r2SCAN+D3 predicts that hexagonal Lu₅Sn₃ in P6₃/mcm has an E_f of -0.77 eV atom⁻¹.

HSEsol gives scheelite-type lead(II) tungstate a static εr of 24.4. As measured, it has a static permittivity of 21.4 (ceramic, microwave frequency).